Crystal; Symmetry; Functional; Predicted Stokes shift ΔS for Eu²⁺ [eV]; Estimated Eu²⁺ emission bandwidth at 300 K [meV]
TaInBa2O6; Fm-3m; an estimate of Eu²⁺'s light (r2SCAN+U ΔSCF and a learned potential's force constants); 0.17; 173